We ran scalar-relativistic CCSD(T) on an isolated neutral N–Kr atom pair (lowest state identified, spin-unrestricted SCF) (remark: unlike r2SCAN's) and found that its net number of unpaired spins (0.3 Å apart) is 3.
We ran scalar-relativistic r2SCAN on an isolated neutral Mn–I atom pair (lowest state identified, spin-unrestricted SCF) and found that its net number of unpaired spins (0.7 Å apart) is 2, its net number of unpaired spins (0.8 Å apart) is 0.00, its net number of unpaired spins (0.9 Å apart) is 0.00, its net number of unpaired spins (1 Å apart) is 2, its net number of unpaired spins (1.1 Å apart) is 2 and its net number of unpaired spins (1.2 Å apart) is 4.
When an isolated pair of neutral Ag and Cd atoms (lowest electronic state found, spin-unrestricted) is calculated with scalar-relativistic r2SCAN, the net number of unpaired spins (2.4 Å apart) is 1 and the net number of unpaired spins (2.6 Å apart) is 1.
When an isolated neutral Be–Cr atom pair (lowest state identified, spin-unrestricted SCF) is calculated with scalar-relativistic MP2 (remark: unlike r2SCAN's), the net number of unpaired spins (0.45 Å apart) is 2, the net number of unpaired spins (0.5 Å apart) is 2, the net number of unpaired spins (0.6 Å apart) is 2, the net number of unpaired spins (0.7 Å apart) is 2, the net number of unpaired spins (0.8 Å apart) is 2 and the net number of unpaired spins (0.9 Å apart) is 2.
When an isolated neutral In–I atom pair (lowest state identified, spin-unrestricted SCF) is calculated with scalar-relativistic r2SCAN, the net number of unpaired spins (0.35 Å apart) is 0.00, the net number of unpaired spins (0.4 Å apart) is 0.00, the net number of unpaired spins (0.45 Å apart) is 0.00, the net number of unpaired spins (0.5 Å apart) is 0.00, the net number of unpaired spins (0.6 Å apart) is 4 and the net number of unpaired spins (0.7 Å apart) is 4.
When an isolated neutral Se–Rh atom pair (lowest state identified, spin-unrestricted SCF) is calculated with scalar-relativistic PBE0 (remark: unlike r2SCAN's), the net number of unpaired spins (1.5 Å apart) is 3 and the net number of unpaired spins (1.6 Å apart) is 3.
We ran scalar-relativistic LDA on an isolated pair of neutral He and Nb atoms (lowest electronic state found, spin-unrestricted) (remark: unlike r2SCAN's) and found that its net number of unpaired spins (0.45 Å apart) is 1, its net number of unpaired spins (0.5 Å apart) is 1, its net number of unpaired spins (0.6 Å apart) is 1, its net number of unpaired spins (0.7 Å apart) is 1, its net number of unpaired spins (0.8 Å apart) is 1 and its net number of unpaired spins (0.9 Å apart) is 1.
When an isolated neutral Cr–Ru atom pair (lowest state identified, spin-unrestricted SCF) is calculated with scalar-relativistic Hartree-Fock (remark: unlike r2SCAN's), the net number of unpaired spins (0.45 Å apart) is 2.
When an isolated pair of neutral Ge and Zr atoms (lowest electronic state found, spin-unrestricted) is calculated with scalar-relativistic Hartree-Fock (remark: unlike r2SCAN's), the net number of unpaired spins (0.35 Å apart) is 2 and the net number of unpaired spins (2.2 Å apart) is 4.
We ran scalar-relativistic r2SCAN on an isolated pair of neutral Na and Cr atoms (lowest electronic state found, spin-unrestricted) and found that its net number of unpaired spins (1 Å apart) is 3, its net number of unpaired spins (1.1 Å apart) is 3, its net number of unpaired spins (1.2 Å apart) is 5, its net number of unpaired spins (1.3 Å apart) is 5, its net number of unpaired spins (1.4 Å apart) is 5 and its net number of unpaired spins (1.5 Å apart) is 5.
When an isolated pair of neutral Tc and Pd atoms (lowest electronic state found, spin-unrestricted) is calculated with scalar-relativistic ωB97M-V (remark: unlike r2SCAN's), the net number of unpaired spins (0.8 Å apart) is 5, the net number of unpaired spins (1 Å apart) is 1 and the net number of unpaired spins (1.6 Å apart) is 1.
We ran scalar-relativistic r2SCAN on an isolated neutral He–Mn atom pair (lowest state identified, spin-unrestricted SCF) and found that its net number of unpaired spins (2.2 Å apart) is 5, its net number of unpaired spins (2.4 Å apart) is 5, its net number of unpaired spins (2.6 Å apart) is 5, its net number of unpaired spins (2.8 Å apart) is 5, its net number of unpaired spins (3 Å apart) is 5 and its net number of unpaired spins (3.25 Å apart) is 5.
We ran scalar-relativistic PBE0 on an isolated neutral As–Ag atom pair (lowest state identified, spin-unrestricted SCF) (remark: unlike r2SCAN's) and found that its net number of unpaired spins (0.3 Å apart) is 2.
When an isolated pair of neutral Xe and Ba atoms (lowest electronic state found, spin-unrestricted) is calculated with scalar-relativistic r2SCAN, the net number of unpaired spins (4 Å apart) is 0.00 and the net number of unpaired spins (4.4 Å apart) is 0.00.
We ran scalar-relativistic r2SCAN on an isolated pair of neutral P and Zn atoms (lowest electronic state found, spin-unrestricted) and found that its net number of unpaired spins (1.8 Å apart) is 1, its net number of unpaired spins (2 Å apart) is 1 and its net number of unpaired spins (2.2 Å apart) is 3.
When an isolated neutral Mn–Nb atom pair (lowest state identified, spin-unrestricted SCF) is calculated with scalar-relativistic r2SCAN (remark: spin-contaminated, so the true ground state's may differ), the net number of unpaired spins (1.2 Å apart) is 0.00, the net number of unpaired spins (1.3 Å apart) is 0.00, the net number of unpaired spins (1.4 Å apart) is 0.00, the net number of unpaired spins (1.5 Å apart) is 0.00, the net number of unpaired spins (1.6 Å apart) is 0.00 and the net number of unpaired spins (1.8 Å apart) is 0.00.
We ran scalar-relativistic CCSD(T) on an isolated pair of neutral Pd and Bi atoms (lowest electronic state found, spin-unrestricted) (remark: unlike r2SCAN's) and found that its net number of unpaired spins (2.2 Å apart) is 3.
We ran scalar-relativistic r2SCAN on an isolated pair of neutral Si and Br atoms (lowest electronic state found, spin-unrestricted) and found that its net number of unpaired spins (1.1 Å apart) is 1, its net number of unpaired spins (1.2 Å apart) is 1, its net number of unpaired spins (1.3 Å apart) is 1, its net number of unpaired spins (1.4 Å apart) is 1, its net number of unpaired spins (1.5 Å apart) is 1 and its net number of unpaired spins (1.6 Å apart) is 1.
When an isolated pair of neutral Sc and Pd atoms (lowest electronic state found, spin-unrestricted) is calculated with scalar-relativistic r2SCAN, the net number of unpaired spins (1.2 Å apart) is 1, the net number of unpaired spins (1.3 Å apart) is 1, the net number of unpaired spins (1.4 Å apart) is 1, the net number of unpaired spins (1.5 Å apart) is 1, the net number of unpaired spins (1.6 Å apart) is 1 and the net number of unpaired spins (1.8 Å apart) is 1.
When an isolated neutral Al–Au atom pair (lowest state identified, spin-unrestricted SCF) is calculated with scalar-relativistic r2SCAN, the net number of unpaired spins (0.6 Å apart) is 2, the net number of unpaired spins (0.7 Å apart) is 2, the net number of unpaired spins (0.8 Å apart) is 2, the net number of unpaired spins (0.9 Å apart) is 4, the net number of unpaired spins (1.1 Å apart) is 2 and the net number of unpaired spins (1.2 Å apart) is 2.
When an isolated neutral V–Te atom pair (lowest state identified, spin-unrestricted SCF) is calculated with scalar-relativistic PBE0 (remark: unlike r2SCAN's), the net number of unpaired spins (1.4 Å apart) is 3.
We ran scalar-relativistic r2SCAN on an isolated neutral Zr–In atom pair (lowest state identified, spin-unrestricted SCF) and found that its net number of unpaired spins (0.3 Å apart) is 5, its net number of unpaired spins (0.35 Å apart) is 5, its net number of unpaired spins (0.4 Å apart) is 1, its net number of unpaired spins (0.45 Å apart) is 3, its net number of unpaired spins (0.5 Å apart) is 5 and its net number of unpaired spins (0.6 Å apart) is 3.
When an isolated neutral Ne–Se atom pair (lowest state identified, spin-unrestricted SCF) is calculated with scalar-relativistic Hartree-Fock (remark: unlike r2SCAN's), the net number of unpaired spins (0.25 Å apart) is 2 and the net number of unpaired spins (0.6 Å apart) is 2.
When an isolated neutral K–Tc atom pair (lowest state identified, spin-unrestricted SCF) is calculated with scalar-relativistic r2SCAN, the net number of unpaired spins (0.6 Å apart) is 0.00, the net number of unpaired spins (0.7 Å apart) is 0.00, the net number of unpaired spins (0.8 Å apart) is 0.00, the net number of unpaired spins (0.9 Å apart) is 0.00, the net number of unpaired spins (1 Å apart) is 2 and the net number of unpaired spins (1.1 Å apart) is 2.
When an isolated pair of neutral Tc and Bi atoms (lowest electronic state found, spin-unrestricted) is calculated with scalar-relativistic MP2 (remark: unlike r2SCAN's), the net number of unpaired spins (2.2 Å apart) is 0.00 and the net number of unpaired spins (2.4 Å apart) is 0.00.
We ran scalar-relativistic r2SCAN on an isolated neutral Be–Br atom pair (lowest state identified, spin-unrestricted SCF) and found that its net number of unpaired spins (0.1 Å apart) is 1, its net number of unpaired spins (0.125 Å apart) is 1, its net number of unpaired spins (0.15 Å apart) is 1, its net number of unpaired spins (0.2 Å apart) is 1, its net number of unpaired spins (0.25 Å apart) is 1 and its net number of unpaired spins (0.3 Å apart) is 1.
When an isolated pair of neutral As and Pb atoms (lowest electronic state found, spin-unrestricted) is calculated with scalar-relativistic Hartree-Fock (remark: unlike r2SCAN's), the net number of unpaired spins (0.4 Å apart) is 3.
When an isolated neutral Be–Ca atom pair (lowest state identified, spin-unrestricted SCF) is calculated with scalar-relativistic PBE0 (remark: unlike r2SCAN's), the net number of unpaired spins (0.125 Å apart) is 2, the net number of unpaired spins (0.4 Å apart) is 2 and the net number of unpaired spins (2.6 Å apart) is 0.00.
When an isolated neutral Ca–Ti atom pair (lowest state identified, spin-unrestricted SCF) is calculated with scalar-relativistic PBE0 (remark: unlike r2SCAN's), the net number of unpaired spins (0.9 Å apart) is 2.
When an isolated pair of neutral Ne and Lu atoms (lowest electronic state found, spin-unrestricted) is calculated with scalar-relativistic MP2 (remark: less sure, as one determinant describes the pair poorly; unlike r2SCAN's), the net number of unpaired spins (0.9 Å apart) is 3.
When an isolated neutral F–Fe atom pair (lowest state identified, spin-unrestricted SCF) is calculated with scalar-relativistic r2SCAN, the net number of unpaired spins (0.9 Å apart) is 3, the net number of unpaired spins (1 Å apart) is 3, the net number of unpaired spins (1.1 Å apart) is 3, the net number of unpaired spins (1.2 Å apart) is 3, the net number of unpaired spins (1.3 Å apart) is 3 and the net number of unpaired spins (1.4 Å apart) is 3.
We ran scalar-relativistic r2SCAN on an isolated pair of neutral Se atoms (lowest electronic state found, spin-unrestricted) and found that its net number of unpaired spins (2 Å apart) is 2.